{"formula": "CoCu", "sg": "Cmmm", "xc": "PBE", "V/N [Å3/atom]": 11.5}
{"formula": "tetragonal BaSrIrO4", "sg": "I4mm", "xc": "MACE-MPA-0 (machine-learned potential)", "V/N [Å3/atom]": 15.1}
{"formula": "wolframite-type ScTaO4", "sg": "P2/c", "case": "under biaxial strain of +1.6% in the (100) plane", "xc": "vdW-DF-cx", "computed E_gap [eV]": 4.02}
{"formula": "KInTe2", "sg": "I4/mcm", "xc": "PBE", "computed minimum direct energy gap [eV]": 1.179}